Q: What does HSE06 give for triclinic SnHf$_{2}$SiO$_{8}$ (space group P$\bar{1}$, No. 2) (remark: doubtful: it includes the strain energy of another functional's geometry)?
A: The mixing enthalpy with respect to C2/m SnSi$_{3}$O$_{8}$ and C2/m SnHf$_{3}$O$_{8}$ is 69.48 meV/atom.